First-principles data

Q: What does TASK on r2SCAN geometries give for zinc-blende SiC (3C, F-43m) with 6.25% Sn substitution on the C sublattice (3.0×10²¹ dopants/cm³) (periodic array of neutral dopants, at the undoped r2SCAN lattice, no spin-orbit coupling) (remark: not checked against measurements; the doped cell is a semimetal; the valence band edge is ill-defined)?
A: The theoretical mean energy of the Sn p level in the gap (above the valence band edge) is 0.74 eV, the theoretical bottom of the Sn p level in the gap (above the valence band edge) is 0.26 eV, the theoretical top of the Sn p level in the gap (above the valence band edge) is 1.21 eV, the filling of the Sn p level in the gap is 100 % and the share on Sn of the Sn p level in the gap is 34 %.

Task: estimate the DFT-r2SCAN result for Sn-doped 4H-SiC (P6₃mc, 1.56% of C sites substituted, 7.6×10²⁰ cm⁻³) (periodic array of neutral dopants, site beside 4 Si (hexagonal), at the undoped r2SCAN lattice, site symmetry 3m, no spin-orbit coupling) (remark: not checked against measurements; another form is close in energy, and other methods may prefer it).
Answer: theoretical mean energy of the Sn p level in the gap (above the valence band edge) 0.79 eV, theoretical bottom of the Sn p level in the gap (above the valence band edge) 0.56 eV, theoretical top of the Sn p level in the gap (above the valence band edge) 1.10 eV, filling of the Sn p level in the gap 100 % and share on Sn of the Sn p level in the gap 33 %